DFT results

underdense amorphous InGaZnO4 of density 5.24 g/cm³, O atom (bonded to 2 Ga and 1 Zn; 3.78 Å from the defect) at interstitial H (charge +1; as a hydroxyl; nearest metals In at 2.6 Å, In at 2.7 Å, Ga at 3.0 Å, Ga at 3.1 Å and Zn at 3.1 Å) by HSE06 on r2SCAN geometries (remark: such values missed their lab check; a learned potential made the glass) → electric quadrupole coupling constant C_Q of the O-17 nucleus 5.48 MHz